Crystal	Space group	System	Functional	Remark	Result
B$_6$P	R$\bar{3}$m	15 GPa	r2SCAN meta-GGA	-	calculated smallest direct gap 2.753 eV
Al$_2$GaSb$_3$	Immm	-	DFT-LDA	-	V/N 22 Å³/atom
FeSc$_3$O	Pm$\bar{3}$m	-	r2SCAN meta-GGA	-	DOS within ~0.4 eV of E$_F$ 0.830 states/eV per atom; spin polarisation of the electronic states near the Fermi level 11.27 %; highest Γ-point phonon frequency of the simulation cell 453.1 cm⁻¹; largest on-site spin moment 2.877 μB
HfZnLaAs$_3$	P2$_1$/m	-	r2SCAN+D3(BJ)-ATM	-	formation energy -1.1 eV atom⁻¹
STe$_2$	Fmmm	-	HSE12s	-	calculated energy band gap 0.0 eV
Au$_2$GeTe$_3$	Imm2	-	r2SCAN meta-GGA	-	V/N 30 Å³/atom
In$_2$Bi$_2$SO$_5$	P1	-	r2SCAN+D3(BJ)	doubtful: it includes the strain energy of another functional's geometry	BiInO$_3$–BiInS$_3$ mixing energy (R$\bar{3}$ endmembers as reference) 54.21 meV atom⁻¹
Al$_2$InAsP$_2$	P3m1	-	r2SCAN meta-GGA	-	wavenumber of the lowest-lying optical phonon at the Brillouin zone centre (negative if imaginary) 59.32 cm⁻¹
RuCeBa$_2$O$_6$	Fm$\bar{3}$m	-	GGA-PBEsol	doubtful: differences from other cells or methods may come from unequal k-meshes, smearings or other settings	largest on-site spin moment 1.042 μB
ZrSe$_3$	P2$_1$/m	(001) in-plane biaxial strain of -3%	DFT-LDA	-	DOS within ~0.2 eV of E$_F$ 0.147 states/eV per atom
NbCrC$_2$	Pmm2	-	MACE-MPA-0 (machine-learned potential)	-	wavenumber of the lowest-lying optical phonon at the Brillouin zone centre (negative if imaginary) 163.5 cm⁻¹
Cs5AuO2S	P4/mmm	-	HSE06 hybrid DFT	-	V/N 37 Å³/atom
Ag$_2$MgGeSe$_4$	I$\bar{4}$2m	-	HSE06 hybrid DFT	-	V/N 26 Å³/atom
Al$_3$GaSb$_2$Bi$_2$	Fmm2	uniaxial [010] strain of -1%	r2SCAN meta-GGA	-	total energy per atom referenced to zero strain 0.755 meV atom⁻¹; longitudinal stress in uniaxial tension (+) or compression (−) -0.793 GPa
GeC	R3m	at the lattice parameters of SiC	r2SCAN meta-GGA	-	mean distance to the closest neighbouring atom 1.885 Å; mean distance d$_{avg}$ of the 4 nearest atoms from the Ge site 1.886 Å
Sr$_2$H$_4$SeS$_3$	Cm	uniaxial ε_[001] = -3%, ε$_⊥$ = 0	r2SCAN+D3(BJ)	-	wavenumber of the lowest-lying optical phonon at the Brillouin zone centre (negative if imaginary) 25.00 cm⁻¹